{"formula": "MnSnSe4", "sg": "No. 10", "xc": "rVV10", "electronic DOS in a window of about ±0.2 eV centered on the Fermi energy [states/eV per atom]": 0.290, "spin polarisation near the Fermi level [%]": -0.54, "VRH shear modulus G [GPa]": 13.92, "Young's modulus (Voigt–Reuss–Hill average) [GPa]": 37.03, "maximum atom-resolved spin moment [μB]": 2.934, "ν_VRH": 0.330}